Computed values

Crystal, Space group, Case, Theory, Result
CsCuHfTe3, P21/m, -, HSE06, theoretical Eg^dir 0.63 eV
LiBa₂InTe₃, P3̄m1, -, r2SCAN+rVV10, modulus of rigidity (G) 18 GPa; elastic modulus 44 GPa
Sc₂Ti₃Ni₄CuSn₄Sb, Imm2, temperature: 300, r²SCAN, "κph ∥ c (300 K, BTE, r2SCAN) 9.48 W/m·K; relative increase in r²SCAN κ_lat at T = 300 K on removing phonon-isotope scattering 2.6 %"
Ta₅W₂Mo₂B₂, Cmmm, spin-orbit: if heavy, "Ziman's formula (on r2SCAN's electron-phonon coupling, with PBEsol's spin-orbit correction)", r2SCAN phonon-limited temperature coefficient of resistivity α at 300 K with any correction for spin-orbit coupling 0.387 % per K